ordered Mg$_{0.5}$Cd$_{0.5}$O (R$\bar{3}$m, rhombohedral), -1% (0001) biaxial strain | mBEEF | E$_{strain}$ 2.260 meV/atom | average in-plane stress (tensile positive) -2.997 GPa